{"compound": "unpassivated silicon (100) in the p(2×2) tilted-dimer structure", "system": "surface Si atom (bonded to 3 Si, and to N of the adsorbate; 0.5 Å below the adsorbate-free surface's top heavy atom) beside intact adsorbed N2H4, at a coverage of 0.85/nm²", "method": "HSE06 ΔSCF on r2SCAN+rVV10 geometries", "remark": "at best metastable, as a reacted form is lower", "Si 2p3/2 core ionization energy (relative to the vacuum level of the surface with no adsorbate, calibrated using one experimental peak) [eV]": 105.02, "Si 2p3/2 CLS relative to the substrate component [eV]": 0.73}
{"compound": "AlOF (amorphous)", "system": "top Al atom (originally bonded to 4 F and 2 O) carrying 2 NH3, with surface reconstruction, 1.39 nm² surface cell", "method": "r2SCAN+rVV10", "remark": "a state may be metastable; one site of one small amorphous model", "Al Bader charge [e]": 2.60, "Q_Bader(ligands, total) [e]": 0.04, "Al atom outward displacement [Å]": 0.15, "shortest Al–surface bond length [Å]": 1.83, "number of bonds still linking the Al atom to the surface": 4}